First-principles data

BaSrLuAsO6 [F-43m]; MACE-MPA-0 (machine-learned potential); elastic Debye temperature 488.2 K
KNa2As [Pmmn]; HSE03; elastic Debye temperature 227.1 K
RbLi2ScSb2 [P-3m1]; DFT-PBEsol; elastic Debye temperature 245.4 K
In3Ga2AlSb6 [C222]; PET-OMAD-S (machine-learned potential); elastic Debye temperature 216.6 K
Ga4AlN4As [I-4m2]; DFT-PBEsol; elastic Debye temperature 497.4 K
CsRb2BiF6 [R3]; DFT-PBEsol; elastic Debye temperature 164.9 K
BeAg2SnTe4 [I-42m]; DFT-PBEsol; elastic Debye temperature 176.8 K
NaLiCdSnTe4 [I-4]; DFT-PBEsol; elastic Debye temperature 121.4 K
Sc3CoAl3Si2 [P-62m]; hybrid DFT (HSE06); elastic Debye temperature 648.7 K
Ag2SnS2Te [Cmc2_1]; DFT-PBEsol; elastic Debye temperature 176.1 K
La2PtSe [R-3m]; rev-vdW-DF2; elastic Debye temperature 204.0 K
LuCuOS [R-3m]; DFT-PBEsol; elastic Debye temperature 365.1 K
SrCa2Se3 [P-3m1]; DFT-PBEsol; elastic Debye temperature 307.1 K
K2AuP [Cmcm]; DFT-PBEsol; elastic Debye temperature 174.3 K
CuInSn [F-43m]; DFT-PBEsol; elastic Debye temperature 217.2 K
cotunnite-type MgH2; DFT (r2SCAN); elastic Debye temperature 658.5 K